First-principles data

With HSE06 on r2SCAN geometries, we obtain for 3C-SiC (F-43m) with V on 3.12% of the Si sites (1.5×10²¹ cm⁻³) (periodic array of neutral dopants, at the undoped r2SCAN lattice, site symmetry -42m, no spin-orbit coupling) (remark: not checked against measurements; another form is close in energy, and other methods may prefer it) a theoretical V d in-gap level position (majority spin, mean) relative to the valence band maximum of 0.48 eV, a theoretical lower edge of the majority-spin in-gap V d band relative to the VBM of 0.48 eV, a theoretical top of the majority-spin V d impurity band in the band gap, measured from the valence band maximum of 0.48 eV, a filling fraction of the majority-spin V d state in the bandgap of 100 % and a vanadium share of the majority-spin V d band in the band gap of 70 %.